| formula | symmetry | method | result |
|---|---|---|---|
| lithium ruthenium oxide Li3RuO4 | P2/c | r2SCAN meta-GGA | transport spin polarization for the optimal current direction 0.0 %; max. AM spin splitting 0.00 eV; avg. altermagnetic splitting ΔE_avg 0.000 eV |
| chromium oxide CrO | P4_2/mmc | r2SCAN+U | transport spin polarization for the optimal current direction 0.0 %; max. AM spin splitting 0.00 eV; avg. altermagnetic splitting ΔE_avg 0.000 eV; E(lowest non-altermagnetic order) − E(lowest altermagnetic order) -226.0 meV per magnetic atom |
| CrSbSe3 | Pnma | r2SCAN meta-GGA | transport spin polarization for the optimal current direction 0.0 %; max. AM spin splitting 0.00 eV; avg. altermagnetic splitting ΔE_avg 0.000 eV; E(lowest non-altermagnetic order) − E(lowest altermagnetic order) -3.7 meV per magnetic atom |
| ScCo2Sn3 intermetallic | P-4m2 | r2SCAN meta-GGA | transport spin polarization for the optimal current direction 0.0 %; max. AM spin splitting 0.00 eV; avg. altermagnetic splitting ΔE_avg 0.000 eV |
| AsMnO4 | C2/c | r2SCAN meta-GGA | transport spin polarization for the optimal current direction 0.0 %; max. AM spin splitting 0.00 eV; avg. altermagnetic splitting ΔE_avg 0.000 eV; E(lowest non-altermagnetic order) − E(lowest altermagnetic order) -8.2 meV per magnetic atom |
| Mn2OTe | P4/mmm | r2SCAN meta-GGA | transport spin polarization for the optimal current direction 0.0 %; max. AM spin splitting 0.00 eV; avg. altermagnetic splitting ΔE_avg 0.000 eV; E(lowest non-altermagnetic order) − E(lowest altermagnetic order) -55.9 meV per magnetic atom |
| AsCaFeO5 | C2/c | r2SCAN+rVV10 | transport spin polarization for the optimal current direction 0.0 %; max. AM spin splitting 0.00 eV; avg. altermagnetic splitting ΔE_avg 0.000 eV; E(lowest non-altermagnetic order) − E(lowest altermagnetic order) -6.2 meV per magnetic atom |
| GeNa2O5V | P4/nmm | r2SCAN+U | transport spin polarization for the optimal current direction 0.0 %; max. AM spin splitting 0.00 eV; avg. altermagnetic splitting ΔE_avg 0.000 eV |
| FFe4O9PSi | Cc | r2SCAN+U | transport spin polarization for the optimal current direction 0.0 %; max. AM spin splitting 0.00 eV; avg. altermagnetic splitting ΔE_avg 0.000 eV; E(lowest non-altermagnetic order) − E(lowest altermagnetic order) -3.3 meV per magnetic atom |
| cobalt chromium chloride Co2CrCl6 | C2/m | r2SCAN+U+rVV10 | transport spin polarization for the optimal current direction 0.0 %; max. AM spin splitting 0.00 eV; avg. altermagnetic splitting ΔE_avg 0.000 eV |
| barium copper manganese oxide BaCuMnO3 | C2/c | r2SCAN meta-GGA | transport spin polarization for the optimal current direction 0.0 %; max. AM spin splitting 0.00 eV; avg. altermagnetic splitting ΔE_avg 0.000 eV; E(lowest non-altermagnetic order) − E(lowest altermagnetic order) -7.8 meV per magnetic atom |
| MnCuP | Pnma | r2SCAN meta-GGA | transport spin polarization for the optimal current direction 0.0 %; max. AM spin splitting 0.00 eV; avg. altermagnetic splitting ΔE_avg 0.000 eV; E(lowest non-altermagnetic order) − E(lowest altermagnetic order) -63.2 meV per magnetic atom |
| cesium vanadium tungsten chloride CsVWCl7 | P4_2/mmc | r2SCAN+rVV10 | transport spin polarization for the optimal current direction 0.0 %; max. AM spin splitting 0.00 eV; avg. altermagnetic splitting ΔE_avg 0.000 eV; E(lowest non-altermagnetic order) − E(lowest altermagnetic order) -6.8 meV per magnetic atom |
| CeMn2Ni3 | Cmmm | r2SCAN meta-GGA | transport spin polarization for the optimal current direction 0.0 %; max. AM spin splitting 0.00 eV; avg. altermagnetic splitting ΔE_avg 0.000 eV |
| stannite-type CoCu2GeS4 | - | r2SCAN meta-GGA | transport spin polarization for the optimal current direction 0.0 %; max. AM spin splitting 0.00 eV; avg. altermagnetic splitting ΔE_avg 0.000 eV |
| rutile O2Ru | - | r2SCAN meta-GGA | transport spin polarization for the optimal current direction 2 %; max. AM spin splitting 0.70 eV; avg. altermagnetic splitting ΔE_avg 0.141 eV; E(lowest non-altermagnetic order) − E(lowest altermagnetic order) 26.2 meV per magnetic atom |
| KFe2TcS4 | Cm | r2SCAN+rVV10 | transport spin polarization for the optimal current direction 0.0 %; max. AM spin splitting 0.00 eV; avg. altermagnetic splitting ΔE_avg 0.000 eV |
| rubidium ruthenium oxide Rb2RuO4 | Pnma | r2SCAN meta-GGA | transport spin polarization for the optimal current direction 0.0 %; max. AM spin splitting 0.00 eV; avg. altermagnetic splitting ΔE_avg 0.000 eV; E(lowest non-altermagnetic order) − E(lowest altermagnetic order) -1.9 meV per magnetic atom |
| Li2MnOSe | P4/mbm | r2SCAN meta-GGA | transport spin polarization for the optimal current direction 0.0 %; max. AM spin splitting 0.00 eV; avg. altermagnetic splitting ΔE_avg 0.000 eV; E(lowest non-altermagnetic order) − E(lowest altermagnetic order) -98.2 meV per magnetic atom |
| pyrochlore Lu2O7Ru2 | - | r2SCAN meta-GGA | transport spin polarization for the optimal current direction 0.0 %; max. AM spin splitting 0.00 eV; avg. altermagnetic splitting ΔE_avg 0.000 eV; E(lowest non-altermagnetic order) − E(lowest altermagnetic order) 0.0 meV per magnetic atom |
| lanthanum cobalt oxide LaCoO3 | Pnma | r2SCAN meta-GGA | transport spin polarization for the optimal current direction 0.0 %; max. AM spin splitting 0.00 eV; avg. altermagnetic splitting ΔE_avg 0.000 eV; E(lowest non-altermagnetic order) − E(lowest altermagnetic order) -40.6 meV per magnetic atom |
| monoclinic NaNiO2 | - | r2SCAN meta-GGA | transport spin polarization for the optimal current direction 0.0 %; max. AM spin splitting 0.00 eV; avg. altermagnetic splitting ΔE_avg 0.000 eV |
| potassium iridium fluoride K2IrF6 | P-3m1 | r2SCAN meta-GGA | transport spin polarization for the optimal current direction 0.0 %; max. AM spin splitting 0.00 eV; avg. altermagnetic splitting ΔE_avg 0.000 eV |
| MnCuAs | Pnma | r2SCAN meta-GGA | transport spin polarization for the optimal current direction 0.0 %; max. AM spin splitting 0.00 eV; avg. altermagnetic splitting ΔE_avg 0.000 eV; E(lowest non-altermagnetic order) − E(lowest altermagnetic order) -45.3 meV per magnetic atom |